Simulation summary

LDA (VWN) run on D03 AlCu₃, (111) in-plane biaxial strain of +2%, no out-of-plane cell relaxation finished: density of states within about 0.2 eV of the Fermi energy = 0.272 states/eV per atom, average electron speed at the Fermi level = 11.71 10⁵ m/s
SCAN run on GaNi₂Mg (No. 123), lattice parameters set to MgPd₂Ga values finished: density of states within about 0.2 eV of the Fermi energy = 0.447 states/eV per atom, average electron speed at the Fermi level = 5.649 10⁵ m/s, spin polarization around the Fermi energy = 9.06 %, maximum site-projected spin moment = 0.228 μB